Compound  Space group  Case  Theory  Remark  Result
(001)-oriented CsVSe2 surface  C2/c  film 10.6 angstroms in thickness  GGA-PBEsol  -  conduction band minimum below the vacuum level 3.66 eV
ordered CdSe0.625Te0.375  Pm  P at the Se position (P_Se) (site 1 of 5), 1-in-10 replacement  PET-OMAD-S (machine-learned potential)  -  ΔE_sub 1.56 eV
Mo2Pd3  I4/mmm  -  GGA-PBEsol  -  bulk modulus 241 GPa
Ta6Ir5Ru3Al2  I4mm  -  rSCAN  doubtful: it includes the strain energy of another functional's geometry  E_form -0.65 eV per atom
Cs6Fe2O5  Cm  -  HSE06 hybrid DFT  -  theoretical largest eigenvalue gap in the neighborhood of the Fermi level 2.630 eV; theoretical HOMO-LUMO energy gap ΔE_HL 2.630 eV; largest local spin magnetic moment μ_spin 3.384 Bohr magnetons
LiLuPdGe  F-43m  Zr at the Lu position (Zr_Lu), 1-in-8 replacement  WC  doubtful: it includes the strain energy of another functional's geometry  ΔE_sub 0.74 eV
ScOBr  -  neutral Sc-on-Br antisite in a sheet, 24-atom cell, from the pure elements  GGA-PBEsol  -  defect formation enthalpy ΔH_f 5.97 eV
Th5Pb4  P6_3/mcm  Sb at the Pb position (Sb_Pb) (9-fold site), 1-in-16 replacement  r2SCAN meta-GGA  -  ΔE_sub -1.13 eV
lithium niobite (LiNbO2)  -  Br at the O position (Br_O), 1-in-16 replacement  r2SCAN meta-GGA  doubtful  ΔE_sub 6.04 eV
TaNb2CN2  P3m1  -  GGA-PBEsol  -  N(E) within ~0.4 eV of E_F 0.315 states/eV per atom
NbPdGa  I4mm  (110) surface, 6.1 Å film  TM  -  E_vac − E_F 4.29 eV
auricupride (AuCu3)  -  Ag at the Cu position (Ag_Cu), 1-in-24 replacement  DFT-LDA  -  N(E) within ~0.4 eV of E_F 0.289 states/eV per atom